Calculated properties

HSE06 gives RuCsO₃ in P6₃/mmc, no. 194 a net magnetic moment of 0.00 μB per atom. r²SCAN predicts that GeP2 in Cmc21 has a net magnetic moment of 0.00 μB per atom. r²SCAN gives Ca3Fe8Ge2As6 in Amm2 a net magnetic moment of 0.00 μB per atom. PBE predicts that TaHfTe in P4/nmm, no. 129 has a net magnetic moment of 0.00 μB per atom. r²SCAN predicts that SnCoNaO₄ in P3, no. 143 has a net magnetic moment of 0.00 μB per atom. r²SCAN gives Zr₂EuSrO₆ in Cmmm, no. 65 (remark: the magnetic order is undecided) a net magnetic moment of 0.00 μB per atom. r²SCAN predicts that Eu3ZnN in Pm-3m has a net magnetic moment of 4.48 μB per atom. PBE gives Co₉Cl in I4/mmm, no. 139 a net magnetic moment of 1.51 μB per atom. r²SCAN gives Ac₃Ca₂Na₃S₈ in R-3m, no. 166 a net magnetic moment of 0.00 μB per atom. r²SCAN predicts that Ca₂BN₅ in C2/m, no. 12 has a net magnetic moment of 0.00 μB per atom. r2SCAN+U predicts that Na2NiFeO4 in P-1 has a net magnetic moment of 0.00 μB per atom. r2SCAN+U predicts that CrO in P2/c has a net magnetic moment of 0.00 μB per atom. PBE predicts that Ru₄ReNb₅ in R-3m, no. 166 has a net magnetic moment of 0.00 μB per atom. PBE predicts that MgHf3ReRh3 in R3m has a net magnetic moment of 0.00 μB per atom. PBE gives Rb2PtTe2 in Immm a net magnetic moment of 0.00 μB per atom. r²SCAN gives YMnNi in P21/m a net magnetic moment of 0.00 μB per atom. r²SCAN predicts that CuYO₃ in R-3c, no. 167 has a net magnetic moment of 0.00 μB per atom. r2SCAN+rVV10 predicts that ordered AsSe₀.₅S₀.₅ in C2/c, no. 15 has a net magnetic moment of 0.00 μB per atom. HSE06 gives MoNbBa₂O₆ in Fm-3m, no. 225 a net magnetic moment of 0.00 μB per atom. r2SCAN+U gives K2V3O8 in P4bm (remark: the magnetic order is undecided) a net magnetic moment of 0.08 μB per atom. r2SCAN+rVV10 predicts that LiLaI2 in P63/mmc has a net magnetic moment of 0.00 μB per atom. r²SCAN predicts that δ′-SrSiO3 in P21/c has a net magnetic moment of 0.00 μB per atom. r²SCAN gives GaNi₅CaSi₂ in Cmcm, no. 63 a net magnetic moment of 0.00 μB per atom. PBE gives InBa₂O₃Cl in P4/nmm, no. 129 a net magnetic moment of 0.00 μB per atom. r2SCAN+rVV10 predicts that AcSbTe in Pnma has a net magnetic moment of 0.00 μB per atom. r²SCAN predicts that Sn₂Ni₃Ti₂ in R3m, no. 160 has a net magnetic moment of 0.00 μB per atom. r2SCAN+U gives Mo₂Sm₂O₇ in I4₁/a, no. 88 (remark: 4f moments left out) a net magnetic moment of 0.36 μB per atom. r2SCAN+U gives VRbF₄ in Cmcm, no. 63 a net magnetic moment of 0.00 μB per atom. r2SCANh gives BiLuO₃ in R-3, no. 148 a net magnetic moment of 0.00 μB per atom. PBE gives AgSmGe in P-62m, no. 189 (remark: 4f moments left out) a net magnetic moment of 0.00 μB per atom. r²SCAN predicts that Na4LiCoS4 in I222 has a net magnetic moment of 0.00 μB per atom. r2SCAN+U predicts that NiAg₃F₆ in Pmma, no. 51 has a net magnetic moment of 0.00 μB per atom.